PBEsol predicts that cadmium germanium phosphide in R3m, No. 160 (-1.5% (0001) biaxial strain) has a near-Fermi-level density of states (DOS, window half-width ≈ 0.2 eV) of 0.273 states/eV per atom, a strain energy per atom of 3.877 meV atom⁻¹ and a mean in-plane stress (negative in compression) of -1.788 GPa.
PBEsol predicts that AgIn2 in P-3m1 has a near-Fermi-level density of states (DOS, window half-width ≈ 0.2 eV) of 0.311 states/eV per atom and a ⟨v_F⟩ of 10.82 10⁵ m/s.
PBE predicts that MnFeGe2 in P21 (-1.6% uniaxial strain along [100]) has a near-Fermi-level density of states (DOS, window half-width ≈ 0.2 eV) of 0.701 states/eV per atom, a spin polarisation of the electronic states near the Fermi level of -64.88 %, a largest single-site spin moment (m_max) of 1.958 μ_B, a strain energy per atom of 2.275 meV atom⁻¹ and a stress along the uniaxial loading direction (positive for tension) of -3.588 GPa.
PBEsol gives CsCl-type ZrCu (remark: doubtful) a near-Fermi-level density of states (DOS, window half-width ≈ 0.2 eV) of 1.363 states/eV per atom and a largest single-site spin moment (m_max) of 0.000 μ_B.